According to r2SCAN+rVV10, the reaction Si-C + H2S → Si-SH + H-C of one molecule with one Si-C bond in amorphous SiOCN with 11 at.% H (Si40O40N18C10H14 model) (at one 1.98 Å bond picked for a low transition state and for a low product, with the attacked Si bonded to 2 O, 1 N and 1 C, and the leaving C to 2 H and 2 Si at angles of 97°, 109° and 140° to the bond, with the molecule beside it, before it reacts) (remark: the glass is a bond-switching model) has an atoms-in-molecules (AIM) charge on the Si undergoing attack of 3.04 e, a QTAIM charge of the leaving C atom of -1.34 e, a Bader charge of the sulfur from the molecule of 0.08 e and a transferred-H Bader charge of -0.01 e.
At the r2SCAN+rVV10 level, the reaction Si-CH3 + CH3OH → Si-OCH3 + CH4 of one molecule with one Si-CH3 bond in hydrogenated amorphous silicon carbide (SiC:H) with 42% H (modelled as Si40C44H60) (at one 1.87 Å bond picked for a low transition state, with the attacked Si bonded to 1 H and 3 C, and the leaving C to 3 H and 1 Si at angles of 107°, 112° and 114° to the bond, in the product) (remark: the glass is a bond-switching model) shows an atoms-in-molecules (AIM) charge on the Si undergoing attack of 2.84 e and a Bader charge of the oxygen from the molecule of -1.38 e.
At the r2SCAN+rVV10 level, the reaction Si-H + HBr → Si-Br + H2 of one molecule with one Si-H bond in hydrogenated amorphous silicon carbonitride (a-SiCN:H, 21 at.% H, Si46N32C26H28 cell) (at one 1.49 Å bond picked for a low transition state, with the attacked Si bonded to H at 1.49, N at 1.81, C at 1.94 and C at 2.13 Å, and the leaving H to 1 Si, at the transition state) (remark: the glass is a bond-switching model; the highest of 2 saddles) shows an atoms-in-molecules (AIM) charge on the Si undergoing attack of 2.58 e, a QTAIM charge of the leaving H atom of -0.07 e, a Bader charge of the bromine from the molecule of -0.74 e and a transferred-H Bader charge of 0.03 e.
According to r2SCAN+rVV10, the reaction Si-O + HBr → Si-Br + H-O of one molecule with one Si-O bond in amorphous Si40O70 (SiOₓ, x = 1.75) (at one 1.65 Å bond picked for a low transition state, with the attacked Si bonded to 3 O and 1 Si, and the leaving O to 2 Si at an angle of 135° to the bond, with the molecule beside it, before it reacts) (remark: the glass is a bond-switching model) has an atoms-in-molecules (AIM) charge on the Si undergoing attack of 2.46 e, a QTAIM charge of the leaving O atom of -1.64 e, a Bader charge of the bromine from the molecule of -0.23 e and a transferred-H Bader charge of 0.24 e.
At the r2SCAN+rVV10 level, the reaction Si-C + H2S → Si-SH + H-C of one molecule with one Si-C bond in amorphous organosilicate dielectric (SiCOH) with a CH2 bridge fraction of 0.25 (model composition Si32C16O48H32) (precursor complex at one representative site, r(Si–C) = 1.84 Å, first shell of attacked Si: 3 O + 1 C, of leaving C: 2 H + 2 Si, at 110°, 110° and 110° from the C–Si bond) (remark: the glass is a bond-switching model) shows an atoms-in-molecules (AIM) charge on the Si undergoing attack of 3.15 e, a QTAIM charge of the leaving C atom of -1.41 e, a Bader charge of the sulfur from the molecule of 0.04 e and a transferred-H Bader charge of 0.00 e.
According to r2SCAN+rVV10, the reaction Si-CH3 + HBr → Si-Br + CH4 of one molecule with one Si-CH3 bond in Si30C10O55H30 supercell representing OSG (SiCOH) with 1 terminal methyl per 3 Si (precursor complex at one representative site, r(Si–C) = 1.83 Å, first shell of attacked Si: 3 O + 1 C, of leaving C: 3 H + 1 Si, at 110°, 111° and 111° from the C–Si bond) (remark: the glass is a bond-switching model) has an atoms-in-molecules (AIM) charge on the Si undergoing attack of 3.15 e, a QTAIM charge of the leaving C atom of -0.79 e, a Bader charge of the bromine from the molecule of -0.30 e and a transferred-H Bader charge of 0.28 e.
According to r2SCAN+rVV10, the reaction Si-C + HCl → Si-Cl + H-C of one molecule with one Si-C bond in SiCO glass without hydrogen (carbon content 9 at.%, represented by Si42C10O64) (at one 1.88 Å bond picked for a low product, with the attacked Si bonded to 3 O and 1 C, and the leaving C to 4 Si at angles of 108°, 110° and 128° to the bond, with the molecule beside it, before it reacts) (remark: the glass is a bond-switching model) has an atoms-in-molecules (AIM) charge on the Si undergoing attack of 3.13 e, a QTAIM charge of the leaving C atom of -2.72 e, a Bader charge of the chlorine from the molecule of -0.35 e and a transferred-H Bader charge of 0.34 e.
According to r2SCAN+rVV10, the reaction Si-O + HBr → Si-Br + H-O of one molecule with one Si-O bond in amorphous Hf2Si2O5N2 network (reactant complex at a single typical site: bond length 1.67 Å, Si under attack with 2 O and 2 N neighbors, departing O with 2 Si neighbors and a bond angle of 129°) (remark: a learned potential made the glass; other bonds change too) has an atoms-in-molecules (AIM) charge on the Si undergoing attack of 3.14 e, a QTAIM charge of the leaving O atom of -1.63 e, a Bader charge of the bromine from the molecule of -0.11 e and a transferred-H Bader charge of 0.09 e.